Calculated properties

Task: estimate the LAK on r2SCAN geometries result for a Zn atom (bonded to 4 O; 2.43 Å from the defect) at interstitial H (charge -1; as a hydroxyl; nearest metals Zn at 2.2 Å, Zn at 2.4 Å, Zn at 2.4 Å, In at 2.6 Å and Zn at 2.7 Å) in amorphous indium-zinc oxide (1:3 In:Zn) (remark: such values missed their lab check; a learned potential made the glass; it may ionize in a larger cell; metals trap two of the electrons, and in HSE06 such forms are almost never as stable as charge +1; includes a lasting rearrangement of the glass; the sign means little, as η is near 1).
Answer: ⁶⁷Zn quadrupole coupling C_Q (eQV_zz/h) -16.6 MHz

Q: What does HSE06 on r2SCAN geometries give for a Zn atom (bonded to 4 O; 3.22 Å from the defect) at interstitial H (charge -1; as H on metal; nearest metals Zn at 1.6 Å, Zn at 1.8 Å, Zn at 2.6 Å, Ga at 2.9 Å and Zn at 3.2 Å) in amorphous gallium-zinc oxide (1:5 Ga:Zn) (remark: such values missed their lab check; a learned potential made the glass; usually not the lowest form at this charge)?
A: The ⁶⁷Zn quadrupole coupling C_Q (eQV_zz/h) is -19.9 MHz.

Task: estimate the LAK on r2SCAN geometries result for a Zn atom (bonded to 4 O; 3.62 Å from the defect) at an O vacancy holding two H (charge +2; as one H on metal and a hydroxyl; the missing O was bonded to 1 In, 1 Ga and 1 Zn; nearest metals Ga at 1.8 Å, Zn at 2.1 Å, In at 2.1 Å, Ga at 3.0 Å and Zn at 3.6 Å) in amorphous In-Ga-Zn-O (In:Ga:Zn = 2:1:1) (remark: such values missed their lab check; a learned potential made the glass; includes a lasting rearrangement of the glass).
Answer: ⁶⁷Zn quadrupole coupling C_Q (eQV_zz/h) -35.7 MHz

Task: estimate the HSE06 on r2SCAN geometries result for a Zn atom (bonded to 4 O at 1.89 to 2.06 Å) in amorphous InGaZnO4 (cooled at 3 K/ps) (defect-free, quenched sample 7) (remark: such values missed their lab check; a learned potential made the glass; the sign means little, as η is near 1).
Answer: ⁶⁷Zn quadrupole coupling C_Q (eQV_zz/h) -22.5 MHz

Task: estimate the r²SCAN result for a Zn atom (bonded to 3 O and 1 H; to 4 O without the defect; 1.56 Å from the defect) at an O vacancy holding one H (charge -1; as H on metal; the missing O was bonded to 2 Ga and 1 Zn; nearest metals Zn at 1.6 Å, Ga at 1.8 Å, Zn at 3.0 Å, Ga at 3.2 Å and Zn at 3.3 Å) in amorphous Ga-Zn oxide (Ga:Zn = 1:2) (remark: such values missed their lab check; a learned potential made the glass; metals trap two of the electrons, and in HSE06 such forms are almost never as stable as charge +1).
Answer: ⁶⁷Zn quadrupole coupling C_Q (eQV_zz/h) -18.3 MHz and electric-field-gradient (EFG) asymmetry η 0.23

Task: estimate the r2SCAN with semicore states result for a Zn atom (bonded to 4 O at 1.92 to 2.03 Å) in amorphous In-Ga-Zn oxide (In:Ga:Zn = 1:1:4) (defect-free, quenched sample 4) (remark: such values missed their lab check; a learned potential made the glass).
Answer: ⁶⁷Zn quadrupole coupling C_Q (eQV_zz/h) 21.8 MHz

Task: estimate the LAK on r2SCAN geometries result for a Zn atom (bonded to 4 O at 1.88 to 2.01 Å) in amorphous gallium-zinc oxide (5:1 Ga:Zn) (non-defective cell, melt-quench realization 1) (remark: such values missed their lab check; a learned potential made the glass; the sign means little, as η is near 1).
Answer: ⁶⁷Zn quadrupole coupling C_Q (eQV_zz/h) -29.8 MHz

Q: What does LAK on r2SCAN geometries give for a Zn atom (bonded to 5 O at 1.90 to 2.40 Å) in amorphous In-Ga-Zn oxide (In:Ga:Zn = 3:1:1) (defect-free, quenched sample 4) (remark: such values missed their lab check; a learned potential made the glass)?
A: The ⁶⁷Zn quadrupole coupling C_Q (eQV_zz/h) is 19.6 MHz.

Q: What does LAK on r2SCAN geometries give for a Zn atom (bonded to 4 O at 1.88 to 2.02 Å) in amorphous gallium-zinc oxide (2:1 Ga:Zn) (non-defective cell, melt-quench realization 1) (remark: such values missed their lab check; a learned potential made the glass)?
A: The ⁶⁷Zn quadrupole coupling C_Q (eQV_zz/h) is -22.0 MHz.

Q: What does LAK on r2SCAN geometries give for a Zn atom (bonded to 4 O; 3.92 Å from the defect) at interstitial H (charge -1; as H on metal; nearest metals Zn at 1.6 Å, Zn at 1.8 Å, Zn at 2.3 Å, Zn at 3.1 Å and In at 3.3 Å) in amorphous indium-zinc oxide (1:2 In:Zn) (remark: such values missed their lab check; a learned potential made the glass; usually not the lowest form at this charge; includes a lasting rearrangement of the glass)?
A: The ⁶⁷Zn quadrupole coupling C_Q (eQV_zz/h) is -23.1 MHz.

Task: estimate the r²SCAN result for a Zn atom (bonded to 5 O at 1.96 to 2.15 Å) in amorphous In-Ga-Zn-O (In:Ga:Zn = 4:2:3) (non-defective cell, melt-quench realization 6) (remark: such values missed their lab check; a learned potential made the glass).
Answer: ⁶⁷Zn quadrupole coupling C_Q (eQV_zz/h) 25.4 MHz and electric-field-gradient (EFG) asymmetry η 0.44

Task: estimate the HSE06 on r2SCAN geometries result for a Zn atom (bonded to 4 O; 3.02 Å from the defect) at an O vacancy holding two H (charge 0; as two H on metals; the missing O was bonded to 1 In and 3 Zn; nearest metals Zn at 1.8 Å, In at 2.1 Å, Zn at 2.1 Å, Zn at 2.6 Å and Zn at 3.5 Å) in amorphous In-Ga-Zn-O (In:Ga:Zn = 1:1:2) (remark: such values missed their lab check; a learned potential made the glass).
Answer: ⁶⁷Zn quadrupole coupling C_Q (eQV_zz/h) -23.8 MHz